First-principles data

BaPbZr2O6 (space group Pmm2), +3% uniaxial strain along [001], other dimensions held by LDA => longest Ba–X distance (X = first-shell neighbor) 3.209 Å